Calculated properties

Task: estimate the DFT (PBE) result for O₄SiSn (space group Cmmm, no. 65) (+1.8% shear strain between [100] and [001]).
Answer: strain energy per atom 2.036 meV atom⁻¹ and stress in shear 3.524 GPa

Task: estimate the GFN1-xTB (tight binding) result for In5P2As3 (space group R3m) (+1.5% biaxial strain in the (11-20) plane, other dimensions held).
Answer: strain energy per atom 4.838 meV atom⁻¹ and mean biaxial stress (tension positive) 1.828 GPa